Q: What does GGA-PBE give for CSi2 in #12?
A: The density of states within about 0.2 eV of the Fermi energy is 0.192 states/eV per atom.

Q: What does r2SCAN+D3(BJ) give for PbGeAs2 in P3m1?
A: The density of states within about 0.2 eV of the Fermi energy is 0.101 states/eV per atom.

Q: What does WC give for WZrS2 in #25?
A: The density of states within about 0.2 eV of the Fermi energy is 0.549 states/eV per atom and the mean carrier speed at the Fermi energy is 4.630 10⁵ m/s.

Q: What does SCAN give for MoVP2 in Imm2 (on the lattice of NbVP2)?
A: The density of states within about 0.2 eV of the Fermi energy is 0.543 states/eV per atom and the mean carrier speed at the Fermi energy is 3.615 10⁵ m/s.

Q: What does r²SCAN give for Sn5GeSi4 in #160 ((11-20) plane strained biaxially by +2%)?
A: The density of states within about 0.2 eV of the Fermi energy is 0.162 states/eV per atom.

Task: estimate the GGA-PBEsol result for ScTiN2 in Pmmn.
Answer: density of states within about 0.2 eV of the Fermi energy 0.300 states/eV per atom

Task: estimate the GGA-PBEsol result for AgIn3 in I4/mmm (-2% biaxial strain in the (001) plane).
Answer: density of states within about 0.2 eV of the Fermi energy 0.416 states/eV per atom, mean carrier speed at the Fermi energy 12.49 10⁵ m/s, energy difference ΔE with respect to the unstrained lattice 6.184 meV/atom and mean in-plane stress σ∥ (positive = tensile) -1.704 GPa

Q: What does GGA-PBE give for Nb3HfN4 in #44 (biaxially strained by +3% in the (100) plane, cell otherwise fixed)?
A: The density of states within about 0.2 eV of the Fermi energy is 0.373 states/eV per atom, the energy difference ΔE with respect to the unstrained lattice is 41.67 meV/atom and the mean in-plane stress σ∥ (positive = tensile) is 18.82 GPa.

Q: What does LDA give for Sn4S2SeTe in #47 (using the Pb4S2SeTe cell parameters) (remark: doubtful)?
A: The density of states within about 0.2 eV of the Fermi energy is 0.039 states/eV per atom.

Q: What does GGA-PBEsol give for NiPtCo2Si4 in #6 (under uniaxial strain of +1.2% in the [010] direction)?
A: The density of states within about 0.2 eV of the Fermi energy is 0.226 states/eV per atom, the energy difference ΔE with respect to the unstrained lattice is 0.454 meV/atom and the axial stress under uniaxial loading (tensile positive) is 1.513 GPa.

Q: What does vdW-DF-C09 give for NbTaC2 in #187?
A: The density of states within about 0.2 eV of the Fermi energy is 0.840 states/eV per atom and the mean carrier speed at the Fermi energy is 3.490 10⁵ m/s.

Q: What does GGA-PBE give for Si2GeSn in #156?
A: The density of states within about 0.2 eV of the Fermi energy is 0.103 states/eV per atom.

Q: What does r²SCAN give for Ge4SiC3 in #25?
A: The density of states within about 0.2 eV of the Fermi energy is 0.115 states/eV per atom.

Task: estimate the GGA-PBE result for a sheet of LaNbSe6.
Answer: density of states within about 0.2 eV of the Fermi energy 0.408 states/eV per atom

Task: estimate the GGA-PBE result for AgCoV in #44 (remark: doubtful).
Answer: density of states within about 0.2 eV of the Fermi energy 1.021 states/eV per atom and mean carrier speed at the Fermi energy 1.786 10⁵ m/s

Q: What does GFN1-xTB (tight binding) give for Ti4TeS3 in #187 (sheared by +3% between the [1-100] and [11-20] axes)?
A: The density of states within about 0.2 eV of the Fermi energy is 4.500 states/eV per atom.